DFT results

| Crystal | Case | Functional | Remark | net Mo growth per cycle at 200 °C [atoms/nm²] |
|---|---|---|---|---|
| thermal ALD of Mo on Mo(321) using MoCl₄ and B₂H₆ | doses: 10 Pa for 2 s then 100 Pa for 10 s, with 5 s purges | a mean-field microkinetic model on r2SCAN+rVV10//rev-vdW-DF2 (worse than guessing on published processes) | this model missed its lab check; every site acts as a step edge in the model; saturation is unsure, as dense layers rebuild the surface; no growth of Mo, with solid MoB2 favoured; that may be false, as this functional puts deposition too far uphill | 0.037 |